DFT results

In-Ga-O in the amorphous phase (In:Ga at. ratio 1:2), Ga atom (bonded to 4 O; 1.78 Å from the defect) at an O vacancy with one H 3.4 Å away (charge +1; as H on metal; the missing O was bonded to 1 In and 3 Ga; the metals nearest to the vacant site are Ga at 1.8 Å, Ga at 2.0 Å, Ga at 2.2 Å, In at 2.7 Å and Ga at 3.3 Å) by LAK on r²SCAN geometries (remark: such values missed their lab check; a learned potential made the glass) → quadrupole coupling C_Q of ⁷¹Ga 29.3 MHz
Ga-Zn-O in the amorphous phase (Ga:Zn at. ratio 2:1), Ga atom (bonded to 4 O at 1.78 to 1.90 Å) (the lower in coupling of 2 such), undefected host, quenched structure no. 7 by HSE06 on r²SCAN geometries (remark: such values missed their lab check; a learned potential made the glass) → quadrupole coupling C_Q of ⁷¹Ga -19.4 MHz
amorphous Ga-Zn oxide (Ga:Zn = 5:1), Ga atom (bonded to 5 O; to 4 O without the defect; 3.84 Å from the defect) at an O vacancy holding one H (charge -1; as H on metal; the missing O was bonded to 2 Ga and 1 Zn; nearest metals Ga at 1.6 Å, Ga at 1.6 Å, Zn at 2.3 Å, Ga at 2.9 Å and Ga at 3.1 Å) by HSE06 on r²SCAN geometries (remark: such values missed their lab check; a learned potential made the glass; metals trap two of the electrons) → quadrupole coupling C_Q of ⁷¹Ga 11.4 MHz
In-Ga-O in the amorphous phase (In:Ga at. ratio 1:5), Ga atom (bonded to 4 O; 3.15 Å from the defect) at an O vacancy with two H 3.9 and 4.1 Å away (charge 0; as two H on metals; the missing O was bonded to 3 Ga; the metals nearest to the vacant site are Ga at 2.1 Å, Ga at 2.1 Å, Ga at 2.8 Å, Ga at 2.9 Å and Ga at 2.9 Å) by DFT-r2SCAN (remark: such values missed their lab check; a learned potential made the glass; includes a lasting rearrangement of the glass) → quadrupole coupling C_Q of ⁷¹Ga -16.8 MHz, field-gradient asymmetry η 0.32